{"formula": "wurtzite-structured ZnO(10-10) with no adsorbates", "case": "reaction Sn(NMe2)4 → Sn(NMe2)3* + NMe2* (dissociative adsorption), 1.34 nm² cell", "xc": "RPBE//r2SCAN+rVV10", "remark": "not checked against measurements", "precursor-state adsorption energy before reaction (negative = bound) [eV]": -0.58, "energy change from the separated reactants to the product, at the best site located [eV]": -0.91}
{"formula": "pristine (110) facet of AlAs", "case": "reaction H2Se(g) → SeH* + H* (dissociative adsorption; SeH goes to the Al atom and H to the As atom) at two bonded surface atoms (bare Al and bare As), 1.36 nm² cell", "xc": "rev-vdW-DF2//r2SCAN+rVV10", "remark": "not checked against measurements", "energy of adsorption of the unreacted species (exothermic taken as negative) [eV]": -1.01, "product energy relative to the isolated reactants [eV]": -1.27}
{"formula": "α-cristobalite SiO2(101) with 4.9 single silanols per nm²", "case": "reaction O-SiH2(NEt2)* + N2H4 → O-SiH2(NHNH2)* + HNEt2 (co-reactant's ligand exchange; following O-H* + SiH2(NEt2)2 → O-SiH2(NEt2)* + HNEt2; the grafted Si is bonded to one O of the surface), 1.63 nm² cell", "xc": "HSE06-D3(BJ)//r2SCAN+rVV10 with a ωB97M-V cluster correction", "remark": "not checked against measurements", "energy of adsorption of the unreacted species (exothermic taken as negative) [eV]": -0.87, "overall reaction energy ΔE (isolated reactants → isolated products) [eV]": 0.13}
{"formula": "hydroxylated α-Al2O3(0001) with 15.3 bridging OH/nm²", "case": "reaction O-H* + Fe(iPr-amd)2 → O-Fe(iPr-amd)* + HiPr-amd (first ligand exchange; iPr-amd = N,N'-diisopropylacetamidinato), 1.37 nm² cell", "xc": "HSE06-D3(BJ)//r2SCAN+rVV10", "remark": "not checked against measurements", "precursor-state adsorption energy before reaction (negative = bound) [eV]": -1.52, "reaction energy ΔE, separated reactants → separated products [eV]": -0.62, "energy of reaction from isolated reactants to isolated products, at the best site identified [eV]": -0.97, "ΔE_rxn from the separated reactants to the adsorbed products, prior to desorption [eV]": -1.60, "energy cost of desorbing the gaseous product from the surface [eV]": 0.97}
{"formula": "Si0.5Ge0.5(100)-(2×1):H surface (one H per dimer atom)", "case": "reaction Si-H* + MgCp2 → Si-Mg(C5H5)* + CpH (ligand exchange on a hydrogen-ended surface), 1.22 nm² cell", "xc": "RPBE//r2SCAN+rVV10", "remark": "not checked against measurements; one random arrangement of the alloy", "precursor-state adsorption energy before reaction (negative = bound) [eV]": 0.36, "reaction energy ΔE, separated reactants → separated products [eV]": 0.57, "ΔE_rxn from the separated reactants to the adsorbed products, prior to desorption [eV]": 1.10, "energy cost of desorbing the gaseous product from the surface [eV]": -0.53}
{"formula": "Ge(111), with one H on each top Ge atom", "case": "etch step (*Ge)3GeCl + Cl2(g) → (*Ge)2GeCl2 + *GeCl (Cl2 breaking the Ge-Ge back bond), 1.25 nm² cell", "xc": "HSE06-D3(BJ)//r2SCAN+rVV10 with a ωB97M-V cluster correction", "remark": "not checked against measurements", "adsorption energy of the pre-reaction complex (negative if exothermic) [eV]": -0.22}
{"formula": "otherwise hydrogen-covered GaN(0001) surface", "case": "reaction N2H4(g) + CH3* → N2H3* + CH4(g) (exchange with a surface group; the molecule's H atom bonds to the surface group's C atom, and the rest of the molecule stays on the surface) at a surface Ga atom, H on three top atoms in four, a neighbouring Ga bears H, 1.05 nm² cell", "xc": "HSE06-D3(BJ)//r2SCAN+rVV10", "remark": "not checked against measurements", "precursor-state adsorption energy before reaction (negative = bound) [eV]": -2.28, "reaction energy ΔE, separated reactants → separated products [eV]": -1.43, "ΔE_rxn from the separated reactants to the adsorbed products, prior to desorption [eV]": -1.80, "energy cost of desorbing the gaseous product from the surface [eV]": 0.37}
{"formula": "otherwise H-covered Si(110)", "case": "reaction Ge2H6(g) → Ge2H5* + H* (dissociative adsorption) at two top atoms that face each other across a trough (bare Si and bare Si), 1.25 nm² cell", "xc": "r2SCAN+rVV10", "remark": "not checked against measurements", "precursor-state adsorption energy before reaction (negative = bound) [eV]": -0.31, "reaction energy ΔE, separated reactants → product [eV]": -2.64}
{"formula": "β-Si3N4(0001) with 6.0 F and 6.0 NH per nm²", "case": "ligand transfer F* + Si(CH3)3(NMe2) → NMe2* + SiF(CH3)3, which hands NMe2 to a top Si atom (originally bonded to 3 N and 1 F), 1.50 nm² cell", "xc": "RPBE//r2SCAN+rVV10", "remark": "not checked against measurements", "adsorption energy of the unreacted molecule (negative = exothermic) [eV]": 0.38, "overall reaction energy, separated reactants to separated products [eV]": 0.32, "ΔE_rxn (separated reactants → adsorbed products, before desorption) [eV]": 0.69, "desorption energy of the gaseous reaction product [eV]": -0.38}
{"formula": "bare rutile TiO2(110)", "case": "etch step *TiCl + HCl(g) → *TiCl-Cl + H (on 1 O) (HCl splitting its H-Cl bond; once the site has reacted with 1 HCl), 1.15 nm² cell", "xc": "HSE06-D3(BJ)//r2SCAN+rVV10", "remark": "not checked against measurements; sensitive to the slab's thickness", "adsorption energy of the unreacted molecule (negative = exothermic) [eV]": -0.70}
{"formula": "otherwise adsorbate-free β2(2×4) GaAs(001)", "case": "reaction AsH2C(CH3)3(g) + CH3* → AsHC(CH3)3* + CH4(g) (exchange with a surface group; the molecule's H atom bonds to the surface group's C atom, and the rest of the molecule stays on the surface) at a surface Ga atom at the trench's edge, a neighbouring As bears H, 2.55 nm² cell", "xc": "RPBE//r2SCAN+rVV10", "remark": "not checked against measurements", "precursor-state adsorption energy before reaction (negative = bound) [eV]": 0.02, "reaction energy ΔE, separated reactants → separated products [eV]": 0.07, "ΔE_rxn from the separated reactants to the adsorbed products, prior to desorption [eV]": 0.24, "energy cost of desorbing the gaseous product from the surface [eV]": -0.17}
{"formula": "H-covered Ge(001)-2×1", "case": "reaction Si2H6(g) + H* → SiH3* + SiH4(g) (exchange with a surface group; the molecule's Si atom gives one of its own H atoms to the leaving group, and takes the surface's) at a surface Sn atom next to Ge, 2.56 nm² cell", "xc": "RPBE//r2SCAN+rVV10", "remark": "not checked against measurements", "precursor-state adsorption energy before reaction (negative = bound) [eV]": 0.33, "reaction energy ΔE, separated reactants → separated products [eV]": -0.34, "ΔE_rxn from the separated reactants to the adsorbed products, prior to desorption [eV]": -0.19, "energy cost of desorbing the gaseous product from the surface [eV]": -0.15}
{"formula": "bare bixbyite Y2O3(111) surface", "case": "ligand transfer O* + Hacnac → O-H* + acnac* (acnac = 4-iminopent-2-en-2-olate), which hands acnac to a top Y atom (originally bonded to 5 O), 1.94 nm² cell", "xc": "r2SCAN+rVV10", "remark": "not checked against measurements", "adsorption energy of the unreacted molecule (negative = exothermic) [eV]": -1.92}
{"formula": "ScF3(100) (5-fold-coordinated site)", "case": "ligand transfer F* + Al(CH3)3 → CH3* + AlF(CH3)2, which hands CH3 to a top Sc atom (originally bonded to 5 F; already with 1 CH3 in place of as many F), 1.62 nm² cell", "xc": "r2SCAN+rVV10", "remark": "not checked against measurements", "adsorption energy of the unreacted molecule (negative = exothermic) [eV]": -1.94, "overall reaction energy, separated reactants to separated products [eV]": 1.35, "ΔE_rxn (separated reactants → adsorbed products, before desorption) [eV]": -0.86, "desorption energy of the gaseous reaction product [eV]": 2.22}